DFT results

the gas-phase dissociation CF3CF=CHF → CF3CFCH + F, parent molecule: (Z)-1,2,3,3,3-pentafluoropropene by ωB97M-V//ωB97X-D3(BJ) (remark: not checked against measurements) -> bond dissociation energy at 0 K 5.27 eV
gas-phase dissociation acac → CH3C(O)CHCO + CH3, parent molecule: the neutral radical of the acetylacetonato ligand by r2SCAN-D4//ωB97X-D3(BJ) (remark: not checked against measurements) -> bond dissociation energy at 0 K 1.12 eV
gas-phase dissociation CH2NHMe → CH2=NH + CH3, parent molecule: methylaminomethyl radical by PBE0-D3(BJ)//ωB97X-D3(BJ) (remark: not checked against measurements) -> bond dissociation energy at 0 K 1.05 eV
reaction FeF2(CO)3(g) → FeF2(CO)2(g) + CO(g) by B2GP-PLYP-D3(BJ)//ωB97X-D3(BJ) (remark: not checked against measurements) -> bond dissociation energy at 0 K 0.24 eV
the gas-phase dissociation ZnMe2(NCMe) → ZnMe(NCMe) + CH3, NCMe: acetonitrile by PBE0-D3(BJ)//ωB97X-D3(BJ) (remark: not checked against measurements) -> bond dissociation energy at 0 K 2.91 eV
the gas-phase dissociation W(CO)5 → W(CO)4 + CO by PBE0-D3(BJ)//ωB97X-D3(BJ) (remark: not checked against measurements) -> bond dissociation energy at 0 K 2.02 eV
gas-phase dissociation Ti(NMe2)(OH)2 → Ti(NMe2)(OH) + OH by r2SCAN-D4//ωB97X-D3(BJ) (remark: not checked against measurements) -> bond dissociation energy at 0 K 5.26 eV
the gas-phase dissociation SnCl4(PH3) → SnCl3(PH3) + Cl by B2GP-PLYP-D3(BJ)//ωB97X-D3(BJ) (remark: not checked against measurements) -> bond dissociation energy at 0 K 3.39 eV
gas-phase dissociation Al(iBu)2 → Al(iBu) + iBu by r2SCAN-D4//ωB97X-D3(BJ) (remark: not checked against measurements) -> bond dissociation energy at 0 K 1.89 eV
reaction Co(CO)2(NO)(NH3)(g) → Co(CO)2(NO)(g) + NH3(g) by r2SCAN-D4//ωB97X-D3(BJ) (remark: not checked against measurements) -> bond dissociation energy at 0 K 1.11 eV
gas-phase dissociation PH(iPr) → PH + iPr by ωB97M-V//ωB97X-D3(BJ) (remark: not checked against measurements) -> bond dissociation energy at 0 K 2.68 eV
the gas-phase dissociation MoMeCl2 → MoCl2 + CH3 by PBE0-D3(BJ)//ωB97X-D3(BJ) (remark: not checked against measurements) -> bond dissociation energy at 0 K 2.45 eV
reaction CrO2(OH)(g) → CrO2(g) + OH(g) by r2SCAN-D4//ωB97X-D3(BJ) (remark: not checked against measurements; the double hybrid and the other functionals disagree) -> bond dissociation energy at 0 K 4.38 eV
the gas-phase dissociation SiH2(OEt) → SiH2 + OEt by CCSD(T)//ωB97X-D3(BJ) (remark: not checked against measurements; a structure keeps a stray imaginary mode) -> bond dissociation energy at 0 K 3.72 eV
the gas-phase dissociation PCl2(NHtBu) → PCl2 + NHtBu by r2SCAN-D4//ωB97X-D3(BJ) (remark: not checked against measurements) -> bond dissociation energy at 0 K 3.03 eV
reaction InH3(PH3)(g) → InH3(g) + PH3(g) by r2SCAN-D4//ωB97X-D3(BJ) (remark: not checked against measurements) -> bond dissociation energy at 0 K 0.44 eV
gas-phase dissociation MgH(vinyl) → Mg(vinyl) + H by B2GP-PLYP-D3(BJ)//ωB97X-D3(BJ) (remark: not checked against measurements) -> bond dissociation energy at 0 K 2.86 eV
the gas-phase dissociation Nb(O)Me3 → Nb(O)Me2 + CH3 by CCSD(T)//ωB97X-D3(BJ) (remark: not checked against measurements; some of this molecule's thresholds have a large triples correction) -> bond dissociation energy at 0 K 3.12 eV
gas-phase dissociation ZnH(NHtBu) → Zn(NHtBu) + H by r2SCAN-D4//ωB97X-D3(BJ) (remark: not checked against measurements) -> bond dissociation energy at 0 K 3.40 eV
the gas-phase dissociation hfac → CF3C(O)CHCO + CF3, parent molecule: the neutral radical of the hexafluoroacetylacetonato ligand by ωB97M-V//ωB97X-D3(BJ) (remark: not checked against measurements) -> bond dissociation energy at 0 K 1.00 eV
gas-phase dissociation InF3(NCMe) → InF2(NCMe) + F, NCMe: acetonitrile by PBE0-D3(BJ)//ωB97X-D3(BJ) (remark: not checked against measurements) -> bond dissociation energy at 0 K 4.62 eV
the gas-phase dissociation Al(NEt2) → Al + NEt2 by ωB97M-V//ωB97X-D3(BJ) (remark: not checked against measurements) -> bond dissociation energy at 0 K 3.74 eV
reaction Rh(O)H2(g) → RhH2(g) + O(g) by B2GP-PLYP-D3(BJ)//ωB97X-D3(BJ) (remark: not checked against measurements) -> bond dissociation energy at 0 K 3.37 eV
reaction Cu(NH2)2(g) → Cu(NH2)(g) + NH2(g) by ωB97M-V//ωB97X-D3(BJ) (remark: not checked against measurements; the double hybrid and the other functionals disagree) -> bond dissociation energy at 0 K 2.65 eV
the gas-phase dissociation Pt(CO)2(CNMe) → Pt(CO)(CNMe) + CO, CNMe: methyl isocyanide by r2SCAN-D4//ωB97X-D3(BJ) (remark: not checked against measurements) -> bond dissociation energy at 0 K 1.12 eV
gas-phase dissociation ZrCl2(NMe2)2 → ZrCl(NMe2)2 + Cl by r2SCAN-D4//ωB97X-D3(BJ) (remark: not checked against measurements) -> bond dissociation energy at 0 K 5.20 eV
reaction YH2(OH)(g) → YH(OH)(g) + H(g) by PBE0-D3(BJ)//ωB97X-D3(BJ) (remark: not checked against measurements) -> bond dissociation energy at 0 K 2.84 eV
the gas-phase dissociation WF5Cl → WF4Cl + F by PBE0-D3(BJ)//ωB97X-D3(BJ) (remark: not checked against measurements) -> bond dissociation energy at 0 K 4.59 eV
gas-phase dissociation HfCl4(NCMe) → HfCl4 + MeCN, NCMe: acetonitrile by PBE0-D3(BJ)//ωB97X-D3(BJ) (remark: not checked against measurements) -> bond dissociation energy at 0 K 0.73 eV
gas-phase dissociation Ge(OEt)3 → Ge(OEt)2 + OEt by r2SCAN-D4//ωB97X-D3(BJ) (remark: not checked against measurements; a structure keeps a stray imaginary mode) -> bond dissociation energy at 0 K 1.48 eV
VH → V + H (gas phase) by ωB97M-V//ωB97X-D3(BJ) (remark: not checked against measurements; a ground state's spin is unsure) -> bond dissociation energy at 0 K 2.49 eV
gas-phase dissociation GaMe2(NHMe) → GaMe2 + NHMe by r2SCAN-D4//ωB97X-D3(BJ) (remark: not checked against measurements) -> bond dissociation energy at 0 K 3.44 eV